Calculated properties

The (10-10) surface of CoAg in P63/mmc (6.9 Å film) was studied in DFT (PBEsol), where its surface energy equals 1.04 J/m^2.

An atomically thin sheet of NbWTe3S was studied in DFT (PBE) (remark: doubtful), where its D(E) averaged from about 0.4 eV below to about 0.4 eV above E<sub>F</sub> equals 0.541 states/eV per atom.

A sheet of HfZr2Se6 in R-3 (1 layer) was studied in DFT-LDA, where its EA equals 5.34 eV.

Within DFT (PBEsol), a (001) slab of monoclinic AuTeI in P2<sub>1</sub>/c (7.1 Å thick film) is found to have an EA of 4.63 eV.

The (100) surface of WMoN2 in Imm2 (4.3 Å film) was studied in DFT (PBEsol), where its D(E) averaged from about 0.2 eV below to about 0.2 eV above E<sub>F</sub> equals 0.668 states/eV per atom.

The Vac<sub>Na</sub><sup>0</sup> defect (site 1 of 3) in orthorhombic Na<sub>5</sub>KS<sub>6</sub> in Amm2 (simulation box of 36 atoms) was studied in WC (remark: doubtful), where its total spin moment m<sub>s</sub> of the cell equals 0.002 Bohr magnetons and its largest atomic spin magnetic moment equals 0.001 Bohr magnetons.

A (100) slab of alpha-cristobalite SiO<sub>2</sub> (10.1 Å thick film) was studied in DFT (PBEsol), where its VBM depth below vacuum equals 7.05 eV. When SiO2 (amorphous) is measured, the ionisation energy is 9.4 eV.

Within SCAN, a (11-20) surface slab of GaInN<sub>2</sub> (~8 Å thick, indexed on the ordered crystal's axes) is found to have a VBM depth below vacuum of 5.63 eV.

Within PET-MAD-S 1.6 (machine-learned potential), Pb4S2SeTe in Cm is found to have a formation energy per atom of -0.63 eV/atom.

A (001) slab of rocksalt RbCl (9.8 Å thick film) was studied in PBE0@PBE, where its VBM depth below vacuum equals 7.46 eV.

Within DFT (PBEsol), the Vac<sub>O</sub><sup>0</sup> defect (site 1 of 3) in orthorhombic Cr<sub>3</sub>LiO<sub>8</sub> in Pnnm (pure-element reservoirs, 48-atom supercell) (remark: not the ground state) is found to have a defect formation energy of 4.16 eV.

The W<sub>Mo</sub> defect in hexagonal MoZrS<sub>4</sub> in P-6m2 (substituted fraction x = 1/4) was studied in DFT (PBEsol) (remark: doubtful: it includes the strain energy of another functional's geometry), where its ΔE<sub>sub</sub> equals 0.13 eV.

BaCaRuO4 in I4mm was studied in DFT (PBE), where its computed E<sub>gap</sub> equals 0.00 eV.

monoclinic Li<sub>4</sub>H<sub>8</sub>O<sub>4</sub>BrCl<sub>3</sub> in Pm was studied in DFT (PBEsol), where its highest Γ-point phonon frequency of the simulation cell equals 3338 cm-1 and its mixing enthalpy with respect to Cmcm LiH<sub>2</sub>OCl and Cmcm LiH<sub>2</sub>OBr equals 2.063 meV atom⁻¹.

V2MoRu in Fm-3m was studied in DFT (PBEsol), where its average volume per atom equals 13.5 Å3/atom.

The Vac<sub>Ga</sub><sup>0</sup> defect in trigonal GaIn<sub>3</sub>Se<sub>3</sub>S in P3m1 (pure-element reservoirs, 32-atom supercell) was studied in PBEsol+D3(BJ) (remark: doubtful: it includes the strain energy of another functional's geometry), where its defect formation energy equals 2.25 eV.